DFT results

A 2D sheet of Bi2Sb4Se3Te6 (Cm, monoclinic) (2 layers thick) was studied in HSE12s (remark: doubtful), where its E_vac − E_CBM equals 4.49 eV. Within r2SCAN+rVV10, the (110) surface of MgYNiCu (F-43m) (11.4 Å film) is found to have a surface energy σ of 1.31 J m⁻². Within GFN1-xTB (tight binding), F_i^0 in CGe15 (P1, triclinic) (supercell of 32 atoms) is found to have a density of states N(E) averaged over approximately E_F ± 0.4 eV of 0.187 states/eV per atom. Within DFT (r2SCAN), PtTe4Y5 (110) (I4/mmm, tetragonal) (11.9 Å thick film) is found to have a work function of 3.10 eV.